{"compound": "splitting of a free Si(O)H2 molecule into neutral Si(O)H and H fragments", "method": "CCSD(T)//ωB97X-D3(BJ)", "remark": "not checked against measurements", "D_0 [eV]": 3.52}
{"compound": "monoclinic ZrO2", "space_group": "P21/c", "system": "C on O's site next to Ti on Zr's site, charge -2, at a 4-fold site of O, C1 symmetry, local vibrational mode: the only one, mainly a stretch of Ti-C", "method": "r²SCAN", "remark": "the structure may be metastable in r2SCAN", "fraction of the mode's kinetic energy localized on the defect's C atom": 0.79, "kinetic energy fraction of the mode localized on a Ti neighbor at 1.89 Å from the defect C": 0.05}
{"compound": "one Kr atom on free-standing graphene with a ten-atom hole (two fused rings) whose 8 rim atoms each carry one H", "method": "transition-state theory on HSE06-D3(BJ) on r2SCAN+rVV10 geometries", "remark": "not checked against measurements; rough, by a factor of ten or more; no tunnelling", "common logarithm of the passage rate in s⁻¹ through one opening from gas at 1 bar and 25 °C": -3.2, "common logarithm of the passage rate in s⁻¹ through one opening from gas at 1 bar and 400 °C": 2.1}
{"compound": "defect complex V_O + 2 H near the heterointerface of an amorphous Al2O3 film on amorphous In3GaZn2O8", "system": "5.2 Å deep in a-Al2O3, measured from interface 1", "method": "HSE06", "remark": "one site in one model", "total spin moment in charge state +1 [Bohr magnetons]": 1, "maximum Hirshfeld spin moment on a single atom (H), charge state +1 [Bohr magnetons]": 0.63}
{"compound": "a-HfSiO4", "system": "reaction Hf-O + H2 → Hf-H + H-O of one molecule with one Hf-O bond, product, from one representative scissile bond (2.06 Å) with the attacked Hf centre bound to 6 O and the leaving-group O bound to 3 Hf at 111° and 115° to the scissile bond", "method": "r2SCAN+rVV10", "remark": "a learned potential made the glass; other bonds change too; the attacked bond doesn't fully break", "net charge on the attacked Hf by Bader partitioning [e]": 2.61, "Bader charge of the leaving oxygen [e]": -1.32, "AIM charge on the attacking hydrogen atom from the reactant molecule [e]": -0.58, "transferred-H Bader charge [e]": 0.66}
{"compound": "Hf1 O2", "space_group": "Pca21, No. 29", "system": "migration of the beryllium interstitial, path: the lowest for long-range travel along one line, charge +2", "method": "PBEsol", "remark": "not checked against measurements", "minimum eigenvalue of ΔPij = Pij(saddle) − ⟨Pij(ground state)⟩, averaged over orientations, P being the elastic dipole tensor (positive for expansion) [eV]": -6.4, "intermediate principal component of the activation elastic dipole, saddle point minus orientation-averaged ground state (positive if it expands the crystal) [eV]": -0.9, "largest principal value of the saddle-point elastic dipole tensor relative to the orientationally averaged ground-state dipole tensor (positive for lattice expansion) [eV]": 5.8}
{"compound": "MFM capacitor at V = 0 (film: Pca21 Hf0.5Zr0.5O2 (001), both electrodes: Hf (0001))", "system": "d = 8 cation planes, ordered cation sublattice, hcp Hf strained to be commensurate with the film, one domain, abrupt junctions, P referred to the cubic fluorite parent phase", "method": "r2SCAN+rVV10", "remark": "the same calculation in HSE06 missed its lab check; the electrode is strained by up to 5.1%", "n-type SBH (polarization away from the interface) [eV]": 0.98, "electron barrier height for polarization directed toward the interface [eV]": 1.36, "Φp (P pointing away from the interface) [eV]": 3.64, "hole Schottky barrier height with polarization pointing toward the interface [eV]": 3.26}
{"compound": "gas-phase dissociative ionization e⁻ + SiHMe2 → SiMe2 + H⁺ + 2 e⁻", "method": "r2SCAN-D4//ωB97X-D3(BJ)", "remark": "not checked against measurements", "0 K thermochemical threshold energy [eV]": 16.65}
{"compound": "gaseous Fe(C2H4)(CO)3", "system": "name: tricarbonyl(ethylene)iron", "method": "ωB97M-V without VV10//ωB97X-D3(BJ)", "remark": "a ground state's spin is unsure", "dipole moment μ [D]": 2.57}
{"compound": "amorphous multicomponent oxide with In, Ga and Zn cations in a mole ratio of 10:1:1", "system": "In atom (bonded to 4 O; to 5 O without the defect; 2.33 Å from the defect) at an O vacancy holding two H (charge +2; as one H on metal and a hydroxyl; the missing O was bonded to 3 In; nearest metals In at 1.8 Å, In at 2.3 Å, In at 2.3 Å, In at 3.2 Å and In at 3.6 Å)", "method": "r²SCAN", "remark": "such values missed their lab check, which had only other elements; a learned potential made the glass", "¹¹⁵In NQCC (C_Q) [MHz]": -283, "EFG asymmetry parameter η": 0.34}
{"compound": "amorphous multicomponent oxide with In, Ga and Zn cations in a mole ratio of 3:2:1", "system": "O atom (bonded to 3 In and 1 Zn at 1.93 to 2.27 Å), undefected host, quenched structure no. 1", "method": "HSE06 on r2SCAN geometries", "remark": "such values missed their lab check; a learned potential made the glass", "nuclear quadrupole coupling constant C_Q of ¹⁷O [MHz]": 1.84}
{"compound": "O vacancy capturing one H in amorphous In-Ga-O (In:Ga = 3:1)", "system": "H attached to In (1.86 Å) and a second In (2.36 Å), 2.73 Å from the closest O, charge state q = +1", "method": "r²SCAN", "remark": "a learned potential made the glass; this method's wavenumbers just missed their lab check", "frequency of the highest harmonic H mode [cm⁻¹]": 1347, "q_Bader(H) [e]": -0.49}
{"compound": "OSG (SiCOH) with two methyl groups per three Si atoms (modeled as Si27C18O45H54)", "system": "one CH4 molecule, lowest-energy site in one cell, centered 3.05 Å from the nearest atom of the pristine glass, shortest H–H contact 2.53 Å", "method": "r2SCAN+rVV10", "remark": "not checked against measurements; the glass is a bond-switching model", "incorporation energy relative to the isolated gas species (negative if bound) [eV]": -0.28, "E_sol(with ZPE) − E_sol(without ZPE) [eV]": 0.04}
{"compound": "N1 Zr1", "space_group": "Fm-3m, No. 225", "system": "migration of the hydrogen interstitial, without tunneling correction", "method": "r2SCAN+rVV10 + harmonic transition-state theory on rescaled r2SCAN geometries and vibrations", "remark": "not checked against measurements", "log₁₀ D (D in m²/s) at 100 °C": -24.4, "log₁₀ D (D in m²/s) at 400 °C": -16.0, "log₁₀ D (D in m²/s) at 800 °C": -12.1, "diffusion activation energy Q (from the slope of the Arrhenius plot at 400 °C) [eV]": 1.41, "log10 D0 (D0 in m²/s, T = 400 °C)": -5.5}
{"compound": "gas-phase reaction SnCl2(OH)2 → SnCl2(OH) + OH", "method": "PBE0-D3(BJ)", "remark": "not checked against measurements", "bond-breaking enthalpy at 298 K [kJ/mol]": 343.7, "reaction entropy at 298 K and 1 bar [J/(mol K)]": 156}
{"compound": "amorphous MoO3, OH coverage 4.1 nm⁻² (native MoOx model)", "system": "reaction O-H* + MoCl5 → O-MoCl4* + HCl at a full inhibitor layer of 3-hexyne (bound by hexyne + H* → C6H11*; 2.7 per nm²), less one molecule per cell,, cell footprint 1.46 nm², gas pressure set to 10 Pa", "method": "transition-state theory on r2SCAN+rVV10", "remark": "not checked against measurements; from a constrained structure, not a true saddle; one patch of a glass that a learned potential made; the constraint may raise the top; the products lie above the transition state; with estimated vibrations", "log₁₀ of the net reaction rate per surface site (s⁻¹) at 250 °C, side reactions ignored": 3.2, "log₁₀ of the net reaction rate per surface site (s⁻¹) at 400 °C, side reactions ignored": 2.4, "log₁₀ of the net reaction rate per surface site (s⁻¹) at 550 °C, side reactions ignored": 1.9}